optB88-vdW//rev-vdW-DF2 predicts that Ru(PF3)5 on CO-precovered Ru(0001) (5.7 CO/nm²) (1.59 nm² cell) (remark: the same calculation in rev-vdW-DF2 missed its lab check on clean surfaces) has an adsorption energy (negative values indicate binding) of -0.90 eV and a ΔΔE_ads vs. clean surface (positive = weaker binding) of -0.16 eV.
optB88-vdW//rev-vdW-DF2 gives Mo(C6H6)2 on C6H6-precovered Mo(321) (1.2 C6H6/nm²) (1.67 nm² cell) (remark: the same calculation in rev-vdW-DF2 missed its lab check on clean surfaces; an adsorbate's ring lies on the surface, and has nearly left its metal) an adsorption energy (negative values indicate binding) of -4.12 eV and a ΔΔE_ads vs. clean surface (positive = weaker binding) of 0.92 eV.
rev-vdW-DF2 predicts that surface-bound cyclohexa-1,3-diene on the (100) facet of Ir (chd: 1,3-cyclohexadiene) (remark: this method missed its lab check) has an adsorption energy (negative values indicate binding) of -2.98 eV and a ΔEf [CH4(g)/H2(g) reference] of 3.57 eV.
RPBE//rev-vdW-DF2 predicts that Al(N(CH3)2)2Cl/RuAl(110) (Al/Ru termination) (remark: the same calculation in rev-vdW-DF2 missed its lab check) has an adsorption energy (negative values indicate binding) of -1.13 eV and a formation energy with Al(s), CH4(g), NH3(g), HCl(g) and H2(g) as reference species of 2.06 eV.
RPBE//rev-vdW-DF2 predicts that adsorbed RhCl(PF3)2 on Rh(211) with preadsorbed Cl at 5.6 atoms/nm² (1.78 nm² cell) (remark: the same calculation in rev-vdW-DF2 missed its lab check on clean surfaces; a bond is so stretched that an adsorbate may be little more than its pieces; an adsorbed state may be short-lived; it may split as it lands) has an adsorption energy (negative values indicate binding) of -0.28 eV and a ΔΔE_ads vs. clean surface (positive = weaker binding) of 1.94 eV.
RPBE-D3//r2SCAN+rVV10 predicts that (benzene)(1,3-cyclohexadiene)ruthenium adsorbed on bare Cu2O(111) (coverage 0.81 per nm², intact) (remark: not checked against measurements; partly dissociated, with a bond stretched by over 18%; the surface is metastable, as it has a lower form) has an E_ads (negative for stable adsorption) of -2.39 eV.
vdW-DF2 predicts that HBr adsorbed on bare Ni(100) (coverage 1.04 per nm², intact) (remark: the same calculation in r2SCAN+rVV10 missed its lab check; at best metastable, as a reacted form is lower in r2SCAN+rVV10) has an E_ads (negative for stable adsorption) of -0.22 eV.
ωB97M-V//r2SCAN+rVV10 predicts that RuCp2 adsorbed on AlN(10-10), with one OH on each top Al and one H on each top N (coverage 1.08 per nm², intact) (remark: not checked against measurements; the surface is metastable, as it has a lower form) has an E_ads (negative for stable adsorption) of -0.65 eV.
rev-vdW-DF2 gives atomic I adsorbed on Co/Si-terminated CoSi(100) precovered with 1.9 (EtCp) per nm² (1.56 nm² cell) (remark: this method missed its lab check on clean surfaces) an adsorption energy (negative values indicate binding) of -2.82 eV.
optB88-vdW//rev-vdW-DF2 gives TiF3 on the Si/Ti-terminated (0001) surface of Ti5Si3 (remark: the same calculation in rev-vdW-DF2 missed its lab check; the program warned about an electronic state) an adsorption energy (negative values indicate binding) of -3.55 eV and an E_form (ref. Ti(s), HF(g), H2(g)) of -7.01 eV.
ωB97M-V//r2SCAN+rVV10 gives CoCp(CO)2 adsorbed on bare MgO(100) (coverage 0.71 per nm², intact) (remark: not checked against measurements) an E_ads (negative for stable adsorption) of -0.76 eV.
rev-vdW-DF2 predicts that NiCl2 on Ni/Si-terminated NiSi(111) in the presence of preadsorbed N(CH3)2 (3.5 × 10¹⁴ cm⁻²) (1.16 nm² cell) (remark: this method missed its lab check on clean surfaces; the layer rearranges into a higher form than its reference, and a lower one may exist; it may split as it lands) has an adsorption energy (negative values indicate binding) of -3.37 eV and a ΔΔE_ads vs. clean surface (positive = weaker binding) of 0.77 eV.